According to DFT (r2SCAN), a freestanding 2.9-nm-thick (100)-oriented thin film of CuAl₂ (copper dialuminide) (space group I4/mcm, tetragonal) (atomic layers: 29, termination: Al on both faces, as-cut spacing to next Al layer: 1.09 Å, temperature: 300 K, transport direction: [001], projection: atomic spheres) has a share of the ballistic conductance (layer 7 from the top, Al) of 2.4 %, a share of the ballistic conductance (layer 8 from the top, Al) of 2.3 %, a share of the ballistic conductance (layer 9 from the top, Cu) of 6.0 %, a share of the ballistic conductance (layer 10 from the top, Al) of 2.4 %, a share of the ballistic conductance (layer 11 from the top, Al) of 2.4 % and a share of the ballistic conductance (layer 12 from the top, Cu) of 5.9 %.

According to RPBE, a Si₂O≡Si• centre near the interface of SiO₂ on Si₀.₇₅Ge₀.₂₅(001) pseudomorphically strained to Si (0.7 Å into the Si0.75Ge0.25 from interface 2, total charge 0, reaction: Si-H → H in one of that atom's back bonds) (remark: one path at one site in one model; the end is hardly a minimum; the same calculation in HSE06 missed its lab check) has a reverse barrier of 0.00 eV and a reaction energy (final less initial state) of 1.71 eV.

At the optB88-vdW//rev-vdW-DF2 level, hydrogen adatom on hydrogen-precovered rhodium (111) (7.9 × 10¹⁴ preadsorbed atoms/cm²) (cell cross-section 1.01 nm^2) (remark: the same calculation in rev-vdW-DF2 missed its lab check on clean surfaces) shows a formation energy (against H2(g)) of -0.39 eV and a change in adsorption energy from the clean surface (positive if weaker) of 0.06 eV.

According to transition-state theory on r2SCAN+rVV10, the reaction Hf(NMe2)4 → C8H23HfN4* + H* (by C-H scission; Hf(NMe2)4 = tetrakis(dimethylamido)hafnium) at a full inhibitor layer of pyridine (bound by pyridine → C5H4N* + ½ H2; 4.6 per nm²) on clean Mo(110) surface (1.54 nm² surface unit cell, gas-phase pressure of 10 Pa) (remark: not checked against measurements; a product has no bond to the surface, and might desorb; with estimated vibrations) has a log10 of the reverse rate constant in s⁻¹ (250 °C) of 0.2.

According to transition-state theory on ωB97M(2)//PBE0-D3(BJ), the gas-phase reaction TaCl4(NiPr2) → TaCl4(NHiPr) + propene (remark: not checked against measurements) has a log10 of the high-pressure rate constant in s⁻¹ (200 °C) of -7.3, a log10 of the high-pressure rate constant in s⁻¹ (300 °C) of -3.5 and a log10 of the high-pressure rate constant in s⁻¹ (400 °C) of -0.9.

According to rev-vdW-DF2//r2SCAN+rVV10, the reaction MoCl5 → MoCl4* + Cl* at a full inhibitor layer of butanethiol (bound by BuSH + OH* → C4H9S* + H2O; 3.3 per nm²) on amorphous HfO₂ surface with an OH density of 6.7 nm⁻² (simulation cell cross-section 1.19 nm²) (remark: not checked against measurements; from a constrained structure, not a true saddle; one patch of a glass that a learned potential made) has a transition-state energy (relative to the separated reactants) of -0.19 eV, an activation barrier (from the adsorbed state) of 1.22 eV and a shift of the transition-state energy by the inhibitor (inhibited less uninhibited surface, each at its best site) of 1.97 eV.

According to a collision-limit estimate on r2SCAN-D4//PBE0-D3(BJ) with Lindemann falloff, the gas-phase reaction Rh(MeCp)(chd) → Rh(cyclo[CH2CHCHCHCHCH])(MeCp) + H (chd: 1,3-cyclohexadiene) (remark: not checked against measurements) has a log10 of an upper bound on the rate constant in s⁻¹ (300 °C, in 100 Pa of N2) of -12.7.

According to LAK on r2SCAN geometries, an O atom (bonded to 1 In and 2 Ga; 3.97 Å from the defect) at an O vacancy (charge +2; the missing O was bonded to 2 In and 2 Zn; nearest metals In at 2.0 Å, In at 2.2 Å, Zn at 2.7 Å, Zn at 3.2 Å and Zn at 3.7 Å) in non-crystalline In–Ga–Zn oxide with [In]:[Ga]:[Zn] = 1:3:2 (remark: such values missed their lab check; a learned potential made the glass) has a quadrupole coupling C_Q of ¹⁷O of 1.92 MHz.

According to LAK on r2SCAN geometries, an O atom (bonded to 2 Ga and 1 Zn; 3.28 Å from the defect) at an O vacancy holding one H (charge +1; as H on metal; the missing O was bonded to 2 In and 1 Ga; nearest metals In at 2.0 Å, In at 2.4 Å, Ga at 2.4 Å, Ga at 3.2 Å and Zn at 3.5 Å) in non-crystalline In–Ga–Zn oxide with [In]:[Ga]:[Zn] = 3:1:2 (remark: such values missed their lab check; a learned potential made the glass) has a quadrupole coupling C_Q of ¹⁷O of 5.23 MHz.

According to r2SCAN+rVV10, Cl2 adsorbed on W(110), with half a layer of O in threefold hollows (2×1) (coverage 0.88 per nm², reacted: split into 2 × Cl (on W), 1 Cl-Cl bond opened) has a net Bader charge on the adsorbate's original atoms of -1.09 e and a work function change on adsorption of -0.03 eV.

According to r2SCAN+rVV10, the reaction OH* + aniline → NHPh* + H2O on hydroxylated monoclinic ZrO₂(1̄11) facet bearing 4.5 bridging OH groups per square nanometer (simulation cell cross-section 1.33 nm²) has a length of the new Zr-N bond in the product of 2.18 Å.

At the r2SCAN+rVV10 level, the etch step (*Si)SiF3 + H(g) → *Si• + SiHF3(g) (H• breaking the last Si-Si back bond; once the site has reacted with 2 F2) on silicon (100)-(2×1) with a single fluorine on each dimer atom (1.18 nm^2 surface supercell) shows a zero-point correction to the adsorption energy before reaction of 0.03 eV and a zero-point correction to the reaction energy (from the separated reactants to the separated products) of 0.20 eV.

According to PBE0-D3(BJ)/SMD//B3LYP-D4, the aqueous cleavage of the Si-O bond of Si(OH)3-OSO2OH (a cluster model of SiO2 in sulfuric acid) by H3PO4 (extra explicit waters: 3, etchant: 1 M, mechanism: associative) (remark: this method missed its lab check) has a Gibbs energy barrier at 25 °C (largest rise from the reactants or any minimum reached first) of 43.1 kJ/mol and a log10 of the Eyring rate per bond in s⁻¹ (25 °C, 1 mol/L of etchant) of 5.2.

At the hybrid DFT (HSE06) level, Sn replacing Zn in wurtzite zinc oxide (space group P6₃mc, hexagonal) (charge +1, spin 1/2, about C3v symmetry, nucleus: O with 1 Sn at 2.02 Å and 3 Zn at 2.04 Å, 2.02 Å from the atom with the most spin, mean of 4 alike) (remark: probably depends on the cell's size) shows a principal ¹⁷O hyperfine value (smallest in size) of -129 MHz, a principal ¹⁷O hyperfine value (middle in size) of -129 MHz, a principal ¹⁷O hyperfine value (largest in size) of -157 MHz and a core-polarization part of the isotropic ¹⁷O hyperfine coupling of 4.21 MHz.

At the ωB97M-V//ωB97X-D3(BJ) level, the gas-phase dissociation mmp⁻ → CH3OCH2C(CH3)2 + O⁻ (parent molecule: 1-methoxy-2-methyl-2-propoxyl radical) (remark: not checked against measurements) shows a dissociation energy at 0 K of 4.49 eV.

According to LAK on r2SCAN geometries, an O atom (bonded to 1 In, 1 Ga and 1 Zn; 3.90 Å from the defect) at an O vacancy holding one H (charge +1; as H on metal; the missing O was bonded to 2 In and 2 Ga; nearest metals Ga at 2.1 Å, In at 2.2 Å, In at 2.2 Å, Ga at 2.4 Å and In at 3.5 Å) in non-crystalline In–Ga–Zn oxide with [In]:[Ga]:[Zn] = 3:2:1 (remark: such values missed their lab check; a learned potential made the glass; the sign means little, as η is near 1) has a quadrupole coupling C_Q of ¹⁷O of -3.74 MHz.

According to r2SCAN on r2SCAN+rVV10 geometries, the reaction Si-N + HF → Si-F + H-N of one molecule with one Si-N bond in a-Si₂N₂O (N bound to 3 Si is displaced from Si with 2 O and 2 N ligands, at a single representative 1.75 Å bond forming Si–N–Si angles of 131° and 132°) (remark: barely checked against measurements; a learned potential made the glass; probably about 0.2 eV too low, to judge by coupled cluster on molecules) has a transition-state energy (relative to the free gas and the empty glass) of 1.44 eV and an activation barrier (from the molecule's lowest state beside the bond) of 1.61 eV.

According to r2SCAN ΔSCF on r2SCAN+rVV10 geometries, a surface O atom (bonded to H and 2 Al, and to Al of the adsorbate; level with the adsorbate-free surface's top heavy atom; one of 2 alike) beside the adsorbed product of the step O-H* + AlMe2Cl → O-AlMeCl* + CH4 on hydroxylated α-Al₂O₃(0001) slab carrying 15.3 bridging OH groups per square nanometer of surface (adsorption density 0.73 nm⁻²) (remark: its lab check passed, but had no case like this; the product may have lower forms) has a core-level O 1s binding energy (from the vacuum level of the adsorbate-free surface, calibrated to one measured line) of 536.47 eV, a core-level O 1s binding-energy shift (relative to the substrate's own line) of 2.23 eV, an initial-state part of the O 1s shift (relative to the substrate's own line) of 1.55 eV and a final-state (screening) part of the O 1s shift (relative to the substrate's own line) of 0.68 eV.

According to HSE06 ΔSCF on r2SCAN geometries, an O atom (neighbours Ga at 1.76 Å (which has 4 O), Ga at 1.81 Å (4 O); 2.56 Å from the defect) at an O vacancy holding one H (charge -1; as H on metal; the missing O was bonded to 3 Ga; nearest metals Ga at 1.5 Å, Ga at 1.7 Å, Ga at 2.2 Å, Ga at 2.9 Å and Ga at 3.4 Å) in amorphous Ga₂O₃ (remark: not checked against measurements; a learned potential made the glass; metals trap two of the electrons, and in HSE06 such forms are almost never as stable as charge +1; includes a lasting rearrangement of the glass; without the cell's charged background, about 0.2 eV higher per unit of positive charge) has a core-level O 1s binding-energy shift (relative to its element's mean in the defect-free film) of -0.88 eV.

According to B3LYP-D4/C-PCM, the second intermediate in the aqueous cleavage of the Ge-H bond of GeH(GeH3)2-H (a cluster model of germanium) by OH⁻ (2 further explicit waters, etchant at 1 mol/L, associative path; at this point: with the bond broken and a new group on the center) has a Ge-H distance (bond to the leaving group) of 3.440 Å, a Ge-O distance (new bond) of 1.831 Å and an angle between the new bond and the bond to the leaving group of 43 degrees.

At the PBE0-D3(BJ) level, the gas-phase reaction Ti(NEt2)4 + H2 → TiH(NEt2)3 + HNEt2 shows a magnitude of the transition state's imaginary frequency of 1144 cm-1, a H-H distance in the transition state (breaking bond) of 1.024 Å, a Ti-N distance in the transition state (breaking bond) of 2.135 Å, a N-H distance in the transition state (forming bond) of 1.312 Å and a Ti-H distance in the transition state (forming bond) of 2.071 Å.

At the r2SCAN with semicore states level, the 36 Ga atoms in amorphous In-Ga-O with In:Ga = 1:1 (defect-free, melt-quenched sample 1) (remark: such values missed their lab check; a learned potential made the glass) shows a mean size of the quadrupole coupling C_Q of ⁷¹Ga (over all) of 17.6 MHz, a mean size of the quadrupole coupling C_Q of ⁷¹Ga (over the 21 bonded to 4 O) of 19.0 MHz and a mean size of the quadrupole coupling C_Q of ⁷¹Ga (over the 13 bonded to 5 O) of 15.3 MHz.

At the binary-encounter-Bethe (BEB) theory on Hartree-Fock orbitals with an ωB97M-V threshold level, gaseous Rh(acac)3 (name: tris(acetylacetonato)rhodium) (remark: not checked against measurements; Hartree-Fock's electronic state may differ from DFT's) shows a total electron-impact ionization cross section at 8 eV of 0.0778 Å², a total electron-impact ionization cross section at 10 eV of 1.07 Å², a total electron-impact ionization cross section at 12 eV of 2.25 Å², a total electron-impact ionization cross section at 15 eV of 5.22 Å², a total electron-impact ionization cross section at 20 eV of 14.0 Å² and a total electron-impact ionization cross section at 30 eV of 28.5 Å².

According to r2SCAN+rVV10 on rescaled rev-vdW-DF2 geometries, O diffusion away from the bulk at the Al-terminated RuAl(100) surface (oxygen at 1.4 atoms per nm², moving from its lowest energy minimum at depths of 2.15 to 4.3 Å to its lowest at depths up to 2.15 Å) (remark: not checked against measurements) has an overall barrier (without zero-point energy) of 2.39 eV.

At the PW6B95-D3(BJ)//ωB97X-D3(BJ) level, the vapor-phase conversion of RhCl₃ into RhH₂Cl₃ via H₂ oxidative addition (remark: the same calculation in ωB97M-V missed its lab check on transition metals' reaction enthalpies; a ground state's spin is unsure; a species has a lower, rearranged form; the bond is only partly broken in the product) shows a reaction enthalpy at 298 K of 2.4 kJ/mol.

At the optB88-vdW//r2SCAN+rVV10 level, the reaction O-H* + MoCl5 → O-MoCl4* + HCl at a full inhibitor layer of trimethoxy(propyl)silane (bound by Si(nPr)(OMe)3 + H* → SiC5H13O2* + CH4O; 2.0 per nm²), less one molecule per cell, on amorphous TiO2 with 4.1 OH per nm² (1.46 nm² cell) (remark: not checked against measurements; one patch of a glass that a learned potential made) shows a transition-state energy (relative to the separated reactants) of -0.44 eV, an activation barrier (from the adsorbed state) of 1.11 eV, a shift of the transition-state energy by the inhibitor (inhibited less uninhibited surface, each at its best site) of 0.46 eV, a reaction energy (from the separated reactants to the adsorbed products) of -1.19 eV and a reaction energy (from the separated reactants to the separated products) of -0.78 eV.

At the transition-state theory on optB88-vdW//r2SCAN+rVV10 level, the reaction HfCp(NMe2)3 → Hf(C5H5)(NMe2)2* + NMe2* (HfCp(NMe2)3 = (cyclopentadienyl)tris(dimethylamido)hafnium) at a full inhibitor layer of isopropanol (bound by iPrOH → C3H7O* + ½ H2; 3.8 per nm²) on clean Ru(0001) surface (1.57 nm² surface unit cell, gas-phase pressure of 10 Pa) (remark: not checked against measurements; from a constrained structure, not a true saddle; the final products' energy is unknown; the inhibitors move aside, over an unknown barrier; with estimated vibrations) shows a log10 of the net rate per site in s⁻¹, ignoring competing reactions (150 °C) of -29.5, a log10 of the net rate per site in s⁻¹, ignoring competing reactions (250 °C) of -25.2 and a log10 of the net rate per site in s⁻¹, ignoring competing reactions (350 °C) of -22.2.

At the r2SCAN ΔSCF level, antiferrodistortive strontium titanate (atom: O with 2 Ti at 1.96 Å and 4 Sr at 2.67 to 2.85 Å) (remark: such values missed their lab check) shows a core-level O 1s binding-energy shift (relative to the mean over O's sites in the perfect crystal) of 0.00 eV.

According to HSE06 on r2SCAN geometries, an H atom (neighbours Zn at 1.65 Å (which has 3 O), In at 2.16 Å (5 O), In at 2.43 Å (5 O); nearest O at 2.62 and 2.67 Å) at an O vacancy holding two H (charge +2; as one H on metal and a hydroxyl; the missing O was bonded to 3 In and 1 Zn; nearest metals Zn at 1.7 Å, In at 2.2 Å, In at 2.3 Å, In at 2.5 Å and Zn at 3.0 Å) in amorphous InGaZnO₄ (remark: such values missed their lab check, which had only other elements; a learned potential made the glass) has a quadrupole coupling C_Q of ²H of 0.050 MHz and a field-gradient asymmetry η of 0.24.

According to PBEsol on r2SCAN+rVV10 geometries, a T-phase (P4mm) PbZr₀.₅Ti₀.₅O₃ (001) layer between two grounded Cu (001) contacts (17 cation planes thick, ending in PbO, ordered alloy, fcc Cu strained to fit the film, single domain) (remark: the same calculation in r2SCAN+rVV10 missed its lab check; an interface reacted; includes any change in the interface's bonding) has a change in the electron barrier on polarization switching (pointing away from the electrode minus toward it) of 0.13 eV.

According to DFT (r2SCAN), non-polar orthorhombic HfO₂ (space group Pbcn) doped with 3.12 cat.% Ba and charge-balanced by oxygen vacancies on 1.56% of oxygen sites (epitaxially strained to the (111) plane of the polar phase at +3% biaxial strain, in its own lowest-energy orientation, single Hf₃₁BaO₆₃ SQS) (remark: not checked against measurements) has an energy relative to the polar Pca21 film of 0.9 meV per formula unit.

At the B2GP-PLYP-D3(BJ)//ωB97X-D3(BJ) level, the loss of O⁻ from IrO₂I₂ on gas-phase electron attachment to leave neutral IrOI₂ (remark: not checked against measurements; spin-contaminated) shows a thermochemical threshold energy at 0 K of 2.02 eV.